First-principles data

1. BaAu5Si2 (barium gold silicide) [Pnma]: r²SCAN barium 5d density of states at the Fermi energy per eV per barium atom 0.39, gold 5d density of states at the Fermi energy per eV per gold atom 0.059, silicon 3p density of states at the Fermi energy per eV per silicon atom 0.31